Compound	Space group	System	Theory	Remark	Result
amorphous SiO2 with 4.1 Si-CH3 per nm²	-	etch step (*O)2Si(CH3)2 + HF(g) → (*O)SiF(CH3)2 + *OH (HF breaking the Si-O back bond), at the Si that starts bonded to O at 1.64, O at 1.65, C at 1.84 and C at 1.85 Å, whose 1.65 Å bond breaks, 1.45 nm² cell	HSE06-D3(BJ)//r2SCAN+rVV10 with a CCSD(T) cluster correction	not checked against measurements; one patch of a glass that a learned potential made; one site of one small amorphous model	reactant adsorption energy (negative if bound) -0.37 eV
bare ruthenium (0001) substrate	-	band of the symmetric Ru-O stretch of O bonded to three Ru (one mode per cell) at the reacting site after the step MoO2Cl2 → MoOCl2* + O*, simulation cell of 1.0 nm²	r2SCAN+rVV10	not checked against measurements; the product may have lower forms	absolute IR intensity A per cell (E-field perpendicular to the surface) 2.1 km/mol
gas-phase ion-pair formation e⁻ + Hf(NEt2)4 → Hf(NEt2)3⁺ (rearranged) + NEt2⁻ + e⁻	-	-	r2SCAN-D4//ωB97X-D3(BJ)	not checked against measurements	Eth (thermochemical, 0 K) 7.80 eV
isolated neutral K–La atom pair	-	lowest electronic state found, relative to the separated-atom limit	scalar-relativistic r2SCAN	not checked against measurements	E_int at R = 0.6 Å 1019.7 eV; E_int at R = 0.7 Å 610.6 eV; E_int at R = 0.8 Å 391.4 eV; E_int at R = 0.9 Å 263.0 eV
polar o-ZrO2 with 6.25% of the cations replaced by Y and 1.56% of the O sites left vacant as compensation	-	ε_biax = -2%, (111) film, one Zr30Y2O63 SQS, monodomain, axes: 1 long, 3 along P (P = 0 in fluorite)	r2SCAN+rVV10	not checked against measurements	elastic stiffness constant C11 397 GPa; elastic stiffness constant C22 386 GPa; elastic stiffness constant C33 374 GPa; elastic stiffness constant C23 132 GPa; elastic stiffness constant C13 137 GPa; elastic stiffness constant C12 174 GPa
reaction Mo(N(CH3)2)3* → Mo(N(CH3)2)2* + N(CH3)2* on Si-terminated tetragonal MoSi2(112)	-	-	harmonic transition-state theory on RPBE//rev-vdW-DF2	the surface itself rearranges; the barrier may be too low, as DFT didn't follow the whole path	log10 kf(200 °C) in s⁻¹ 7.7; log10 kf(300 °C) in s⁻¹ 8.7; log10 kf(400 °C) in s⁻¹ 9.4; 300 °C reverse rate constant per site at unit coverages, log10(k/s⁻¹) -6.1
amorphous InGaZnO4 of low density (4.75 g/cm³)	-	O atom (bonded to 1 In and 2 Zn; 2.72 Å from the defect) at an O vacancy holding one H (charge +1; as H on metal; the missing O was bonded to 3 In; nearest metals In at 2.2 Å, In at 2.2 Å, In at 3.0 Å, Zn at 3.2 Å and In at 3.7 Å)	DFT-r2SCAN	such values missed their lab check; a learned potential made the glass	¹⁷O NMR quadrupolar coupling parameter C_Q 6.20 MHz; electric-field-gradient (EFG) asymmetry η 0.13
adsorbate-free Cu(111) surface	-	ordered monolayer of the thiol C10H5F17S (R-SH → RS* + ½ H2, R = 1H,1H,2H,2H-perfluorodecyl), molecular coverage 3.04 nm⁻², 1 per periodic cell	BEEF-vdW on rev-vdW-DF2 geometries	not checked against measurements; without the metal adatoms that real thiolates bind	grafting energy per molecule from the vapour onto the ungrafted surface (favourable when negative) -1.64 eV
Ir(111)-(2×2)-O (θ = 1/4, fcc sites)	-	C atom (in C9H15Pt; bonded to 3 H and Pt; 4.0 Å above the adsorbate-free surface's top heavy atom; one of 2 alike) of the adsorbed product of the step Pt(MeCp)Me3 → C9H15Pt* + H* (Pt(MeCp)Me3 dissociates at a C-H bond of the ring's methyl), adsorption density 0.98 nm⁻²	r2SCAN ΔSCF on r2SCAN+rVV10 geometries	not checked against measurements; the product may have lower forms	initial-state part of the C 1s shift (relative to C bonded to 3 H and Pt in gaseous Pt(MeCp)Me3, after adding the adsorbate-free surface's work function) 1.84 eV
TiSi2	Fddd, No. 70	Si interstitial, cell axes in order of increasing length a, b, c	DFT-r2SCAN	not checked against measurements	pressure derivative of the migration enthalpy, ∂Hm/∂p, for hops along c 0.8 Å^3; effective attempt frequency from the Vineyard formula, c direction 3.0 THz; modulus of the saddle-point imaginary phonon frequency for c-axis migration 2.6 THz
gaseous [VI4]2	-	-	r2SCAN-D4//PBE0-D3(BJ)	a ground state's spin is unsure	open-shell broken-symmetry singlet energy relative to the triplet 2.4 kJ/mol
alpha-ThSi2-type LaSi2	-	at the r2SCAN equilibrium geometry	DFT-PBEsol	-	average Fermi velocity 6.68 ×10⁵ m/s
otherwise H-covered Si(001)-2×1	-	reaction B2H6(g) → BH3* + BH3(g) (dissociative adsorption; one BH3 stays on the Ga atom) at the two atoms of one dimer (bare Si and bare Ga), 2.36 nm² cell	r2SCAN+rVV10	the saddle covers only part of the step	ΔZPE‡ (transition state minus adsorbed state) -0.08 eV; ZPE contribution to the saddle-point energy relative to the separated reactants -0.05 eV
H_O in a-InGaO (In:Ga = 1:2)	-	-	DFT-r2SCAN	a learned potential made the glass; not checked against measurements; leaves out levels buried in the valence band; some of its traps are shallow in r2SCAN, and may ionise in a larger cell	standard deviation across sites of the occupied Kohn–Sham defect state energy, in the -1 charge state 0.23 eV
the gas-phase dissociative ionization e⁻ + pyrazole → C3H3N2 (SMILES C1=C[N]N=C1) + H⁺ + 2 e⁻	-	-	B2GP-PLYP-D3(BJ)//ωB97X-D3(BJ)	this method's mean absolute error is over its lab check's limit	Eth (thermochemical, 0 K) 18.24 eV
Al(CH3)Cl2(ads) on RuAl(100) with Al termination	-	-	detailed balance with unit sticking on optB88-vdW//rev-vdW-DF2	the same calculation in rev-vdW-DF2 missed its lab check on binding energies	log10(kd/s⁻¹) for desorption at 200 °C -5.4; log10(kd/s⁻¹) for desorption at 300 °C -1.4; log10(kd/s⁻¹) for desorption at 400 °C 1.4
ZrB2	P6/mmm, No. 191	Ni impurity, Δμi ≤ 0 and vacancy E_f ≥ 0 as the only bounds on the rich limits, no limits from other compounds	optB86b-vdW on r2SCAN geometries	the same calculation in r2SCAN missed its lab check; may not be converged with the cell's size; this route is in doubt	Q (V_Zr mechanism, equilibrium, Zr-rich, from the most stable site) 13.68 eV; activation energy for Zr-vacancy-mediated diffusion at equilibrium under B-rich conditions, referenced to the most stable site 6.37 eV
Hf(NEtMe)4 adsorbed on bare AlN(10-10)	-	coverage 0.59 × 10¹⁴ cm⁻², molecular state	r2SCAN+rVV10	partly dissociated, with a bond stretched by over 18%; at best metastable, as a reacted form is lower in r2SCAN+rVV10	distortion energy of the surface on adsorption 1.88 eV; deformation energy of the adsorbate 5.76 eV; adsorbate-slab interaction energy, excluding deformation energies -13.04 eV; nonlocal dispersion contribution to the adsorption energy -1.28 eV
H-terminated Ge(100)-(2×1) (one H per dimer atom)	-	etch step (*Ge)2(*GeH)GeF + HF(g) + NH3(g) → (*Ge)(*GeH)GeF2 + *GeH + NH3(g) (HF breaking the Ge-Ge back bond, with NH3 as the proton's relay), in-plane cell area of 1.28 nm²	HSE06-D3(BJ)//r2SCAN+rVV10	r2SCAN+rVV10 missed its lab check on barriers; a higher saddle may lie on the way; the saddle covers only a later part of the step; the saddle covers only part of the step	reverse barrier height measured from the adsorbed product state 0.65 eV
polar orthorhombic (Pca21) Hf0.5Zr0.5O2 with Al on 3.12% of the cation sites, Ga on 3.12% of the cation sites and compensating vacancies on 1.56% of the O sites	-	stress-free, one quasi-random Hf15Zr15AlGaO63 cell	DFT-PBEsol	-	εr^S (static, mean) 26.3; ε11^S (static, a = long axis) 21.9; static dielectric constant along b at fixed strain 27.1; κ along the polar axis c (static, fixed strain) 29.9
amorphous ternary oxide containing indium and zinc in a mole ratio of 1 to 1	-	O atom (bonded to 2 In and 2 Zn; 3.52 Å from the defect) at interstitial H (charge -1; as a hydroxyl; nearest metals Zn at 2.5 Å, In at 2.6 Å, In at 2.7 Å, Zn at 2.8 Å and In at 2.8 Å)	HSE06 on r2SCAN geometries	such values missed their lab check; a learned potential made the glass; it may ionize in a larger cell; metals trap two of the electrons, and in HSE06 such forms are almost never as stable as charge +1; includes a lasting rearrangement of the glass; the sign means little, as η is near 1	¹⁷O NMR quadrupolar coupling parameter C_Q 3.07 MHz
GaAl7N8	Cm, No. 8	Si at an interstitial site, ordered phase of the alloy	DFT-r2SCAN	the spin is unsure; a lower state may be missing	number of unpaired electrons (q = +4) 0.0; number of unpaired electrons (q = +2) 0.0; number of unpaired electrons (q = 0) 0.0; number of unpaired electrons (q = -1) 1; number of unpaired electrons (q = -2) 0.0; μ_Si in the PAW sphere at defect charge state q = -1 0.20 μ_B
Cl-modified Si(100) (8.5 Cl atoms/nm² added to the clean p(2×2) buckled-dimer surface)	-	recoil ejection of SiCl3 from the surface, T = 0 K, supercell area 1.18 nm², one trajectory following a 3.378 eV outward normal recoil of the whole SiCl3 species, with its Si atom 1.35 Å deeper than the topmost atom and 1 Si–Si bond to the surface	r2SCAN molecular dynamics	may be off, as the trajectory didn't conserve energy well	spin magnetic moment within the atom-centered spheres of the SiCl3 at 23.68 fs into the trajectory 0.00 μ_B; spin magnetic moment within the atom-centered spheres of the SiCl3 at 51.5 fs into the trajectory 0.00 μ_B; spin magnetic moment within the atom-centered spheres of the SiCl3 at 87.27 fs into the trajectory 0.00 μ_B; spin magnetic moment within the atom-centered spheres of the SiCl3 at 158.82 fs into the trajectory 0.39 μ_B; spin magnetic moment within the atom-centered spheres of the SiCl3 at 425.12 fs into the trajectory 0.53 μ_B
ZrO2	Pca21	Si on Zr's site	DFT-HSE06	the host's gap may be too narrow	(0/2-) thermodynamic transition level above the valence band edge 4.90 eV; (0/2-) thermodynamic transition level below the conduction band edge 0.63 eV
LaNi9Si2	I4_1/amd, No. 141	at the r2SCAN equilibrium geometry	LAK	-	a-axis ρ₀λ figure of merit in the constant-mean-free-path approximation 28.3 ×10⁻¹⁶ Ω m²; ρλ along the c axis at constant λ 12.2 ×10⁻¹⁶ Ω m²; ρλ product (constant mean free path, from the direction-averaged conductivity) 19.7 ×10⁻¹⁶ Ω m²
gas-phase reaction WF4 + NH3 → WF3(NH2) + HF	-	-	r2SCAN-D4//PBE0-D3(BJ)	not checked against measurements; the saddle lies below the separated products; the barrier from the reactants' complex may be much higher	single-step enthalpy barrier at 298 K from separated reactants 44.6 kJ/mol
one W atom on free-standing monolayer 1H-WS2 with a vacancy of one W and three of its S neighbours (cut from the upper face)	-	-	RPBE on r2SCAN+rVV10 geometries	not checked against measurements; the top is a crossing of two electronic states; assumes that the spin changes freely; leaving the opening costs more	penetration barrier from below, relative to the landing site 0.92 eV
hydrogenated silicon nitride glass (SiN:H, H atomic fraction 20%) represented by Si44N62H26	-	reaction Si-H + H2 → Si-H + H2 of one molecule with one Si-H bond, scissile bond 1.47 Å, one site picked for low product energy, Si reaction center bound to 1 H and 3 N, departing H bound to 1 Si	r2SCAN on r2SCAN+rVV10 geometries	barely checked against measurements; the glass is a bond-switching model; other bonds change too; probably about 0.2 eV too low, to judge by coupled cluster on molecules	saddle-point energy (isolated molecule + pristine glass taken as zero) 2.52 eV; energy barrier relative to the most stable pre-reaction complex at the bond 2.58 eV
tetragonal (P42/nmc) ZrO2 with Mg on 3.12% of the cation sites and compensating vacancies on 1.56% of the O sites	-	stress-free, one quasi-random Zr31MgO63 cell	DFT (LDA)	not checked against measurements	pseudocubic lattice parameter, shortest axis 5.029 Å; median of the three pseudocubic lattice parameters 5.029 Å; longest edge of the pseudocubic cell 5.097 Å
nonpolar o-phase (Pbcn) HfO2 (101) film with 8 layers of metal ions and vacuum on both sides	-	Miller indices referred to a 4.9 × 5.7 × 5.2 Å cell, clean surface	PBEsol on r2SCAN+rVV10 geometries	not checked against measurements	surface energy (mean of both faces) 1.57 J/m²; E − E(bulk monoclinic P21/c) 632.7 meV per cation; energy of the parent bulk crystal relative to the bulk monoclinic (P21/c) phase 133.1 meV per cation; magnitude of the vacuum-level step across the film 0.00 eV
F diffusion into the Al/Ni-terminated NiAl(110) surface	-	1.4 F atoms/nm², from the lowest-energy site within 2.15 Å below the surface to the lowest-energy site at a depth of 2.15–4.3 Å	RPBE + harmonic transition-state theory on rescaled rev-vdW-DF2 geometries and vibrations	not checked against measurements	log₁₀(k/s⁻¹) at 200 °C 8.3; log₁₀(k/s⁻¹) at 300 °C 9.1; log₁₀(k/s⁻¹) at 400 °C 9.6
amorphous In-Ga-Zn oxide (In:Ga:Zn = 1:1:4)	-	O atom (bonded to 2 Ga and 1 Zn; to 2 Ga and 2 Zn without the defect; 3.34 Å from the defect) at an O vacancy holding one H (charge -1; as H on metal; the missing O was bonded to 1 In and 2 Zn; nearest metals Zn at 1.9 Å, Zn at 1.9 Å, In at 2.5 Å, Zn at 3.0 Å and Ga at 3.1 Å)	LAK on r2SCAN geometries	such values missed their lab check; a learned potential made the glass; metals trap two of the electrons, and in HSE06 such forms are almost never as stable as charge +1; includes a lasting rearrangement of the glass	¹⁷O NMR quadrupolar coupling parameter C_Q 4.94 MHz